formula & symmetry & case & functional & result \\
\hline
Al1 Li1 Se2 & No. 140 & - & PET-OMAD-S (machine-learned potential) & minimum optical phonon frequency ω_min at the Γ point (imaginary modes negative) -110.6 cm⁻¹ \\
BeS & P-3m1 & - & rVV10 & minimum optical phonon frequency ω_min at the Γ point (imaginary modes negative) 158.7 cm⁻¹ \\
Pt1 Ta1 Zr1 & No. 129 & - & hybrid DFT (HSE06) & minimum optical phonon frequency ω_min at the Γ point (imaginary modes negative) 54.25 cm⁻¹ \\
TiIrAg2 & P4/mmm & - & DFT (PBEsol) & minimum optical phonon frequency ω_min at the Γ point (imaginary modes negative) 93.95 cm⁻¹ \\
ZrAg2In & F-43m & - & DFT (PBEsol) & minimum optical phonon frequency ω_min at the Γ point (imaginary modes negative) 111.7 cm⁻¹; EPC constant λ 0.454; electron MFP at 300 K 5.388 nm \\
wurtzite InAs & No. 186 & - & GFN1-xTB (tight binding) & minimum optical phonon frequency ω_min at the Γ point (imaginary modes negative) 14.98 cm⁻¹ \\
AuAlS2 & I4/mcm & on the lattice of InAlS2 & DFT (PBEsol) & minimum optical phonon frequency ω_min at the Γ point (imaginary modes negative) -173.8 cm⁻¹ \\
Ca2 O4 Sn1 & No. 55 & under 12 GPa & r2SCAN+D3(BJ)-ATM & minimum optical phonon frequency ω_min at the Γ point (imaginary modes negative) 114.4 cm⁻¹; relative permittivity εr (electronic contribution, averaged over directions) 3.663; polarization-averaged long-wavelength refractive index 1.914 \\